Calculated properties

Calculations on the reaction HI* → H* + I* on Ru(0001) precovered with 0.6 cymene per nm² (1.59 nm² cell, cymene: p-cymene) with harmonic transition-state theory on RPBE//rev-vdW-DF2 (remark: the path may rise further; any barrier to entering the layer is left out; only an estimate, as no saddle converged) yield a common logarithm of the reaction probability per surface collision from the gas phase at 300 °C, layer blocking not included of -2.5.
With harmonic transition-state theory on r2SCAN+rVV10//rev-vdW-DF2, we obtain for the reaction MoHCp(CO)3* → MoCp(CO)3* + H* on Mo(110) precovered with 9.1 CO per nm² (cell cross-section 1.75 nm^2) (remark: the same calculation in rev-vdW-DF2 missed its lab check on clean surfaces' barriers; any barrier to entering the layer is left out; may be too fast, as any rise to the separated fragments isn't counted) a common logarithm of the reaction probability per surface collision from the gas phase at 300 °C, layer blocking not included of 0.0.
With harmonic transition-state theory on r2SCAN+rVV10//rev-vdW-DF2, we obtain for the reaction RhCp(CO)2* → Rh(CO)2* + (Cp)* on Rh(211) precovered with 11.2 H per nm² (cell cross-section 1.78 nm^2) (remark: the same calculation in rev-vdW-DF2 missed its lab check on clean surfaces' barriers; only an estimate, as no saddle converged; the slab's lower magnetic state isn't used; may be too fast, as any rise to the separated fragments isn't counted) a common logarithm of the reaction probability per surface collision from the gas phase at 300 °C, layer blocking not included of 0.0.
With harmonic transition-state theory on RPBE//rev-vdW-DF2, we obtain for the reaction Ir(EtCp)(cod)* → Ir(EtCp)* + cod* on Ir(111) precovered with 0.6 (EtCp) per nm² (1.61 nm² cell, cod: 1,5-cyclooctadiene) (remark: a lower path, on which other bonds change too, may exist; DFT didn't follow the whole path; may be too fast, as any rise to the separated fragments isn't counted) a common logarithm of the reaction probability per surface collision from the gas phase at 300 °C, layer blocking not included of -25.4.